Computed values

| Compound | Symmetry | System | Method | Remark | Relaxation volume (charge 0) [Å³] | Slope of the formation energy with tensile biaxial strain in the (001) plane (charge 0) [meV/%] | Slope of the formation energy with tensile strain under uniaxial stress along [100] (charge 0) [meV/%] |
|---|---|---|---|---|---|---|---|
| wurtzite GaN | P63mc | P on N's site, in its lowest form at each charge | r2SCAN | not checked against measurements | 14.5 | -261 | -88 |